Calculations on VO2F (P1) with DFT-r2SCAN yield an average QTAIM atomic volume of V of 6.5 Å³, an average QTAIM atomic volume of O of 14.6 Å³ and an average QTAIM atomic volume of F of 13.3 Å³. Calculations on BaSrIr2 (Amm2) with DFT-r2SCAN yield an average QTAIM atomic volume of Ba of 29.1 Å³, an average QTAIM atomic volume of Sr of 21.7 Å³ and an average QTAIM atomic volume of Ir of 33.6 Å³. With DFT-r2SCAN, we obtain for CaPtSb (Pnma) an average QTAIM atomic volume of Ca of 13.6 Å³, an average QTAIM atomic volume of Pt of 27.8 Å³ and an average QTAIM atomic volume of Sb of 25.6 Å³. Calculations on ScPd6Al5 (Cmmm) with DFT-r2SCAN yield an average QTAIM atomic volume of Sc of 9.7 Å³, an average QTAIM atomic volume of Pd of 21.8 Å³ and an average QTAIM atomic volume of Al of 7.5 Å³. Calculations on La4Zn2Ga (R-3m) with DFT-r2SCAN yield an average QTAIM atomic volume of La of 28.6 Å³, an average QTAIM atomic volume of Zn of 30.0 Å³ and an average QTAIM atomic volume of Ga of 28.4 Å³. With r²SCAN+U+rVV10, we obtain for RbTlCuCl4 (P21/m) an average QTAIM atomic volume of Rb of 26.7 Å³, an average QTAIM atomic volume of Tl of 32.1 Å³, an average QTAIM atomic volume of Cu of 12.6 Å³ and an average QTAIM atomic volume of Cl of 31.8 Å³. With r²SCAN+rVV10, we obtain for CsYbCoS3 (Cmcm) an average QTAIM atomic volume of Cs of 36.1 Å³, an average QTAIM atomic volume of Yb of 14.1 Å³, an average QTAIM atomic volume of Co of 12.5 Å³ and an average QTAIM atomic volume of S of 30.6 Å³. Calculations on CH6CaCl3N3 (Pnma) with r²SCAN+rVV10 yield an average QTAIM atomic volume of Ca of 13.0 Å³, an average QTAIM atomic volume of C of 4.5 Å³, an average QTAIM atomic volume of N of 18.2 Å³, an average QTAIM atomic volume of H of 3.2 Å³ and an average QTAIM atomic volume of Cl of 35.2 Å³.